Computed values

According to DFT-HSE06, FrRb₂TaTe₄ (No. 112) (P222 chemical order, 33% hetero-pairs) has a ΔHf of -0.89 eV/atom.